## clean (001) surface of Si<sub>0.75</sub>Ge<sub>0.25</sub>, 2×1-reconstructed, band of the wag of SiH2 bonded to two Si (mixed with the twist of SiH2 bonded to two Si; one mode per cell) at the reacting site after the step Si2H6(g) → Si2H5* + H* (at the two atoms of one dimer (bare Si and bare Si)), cell covering 2.4 square nanometres
PBEsol results
remark: not checked against measurements; the product may have lower forms
I<sub>IR</sub> per cell (E ⊥ surface): 1.0 km/mol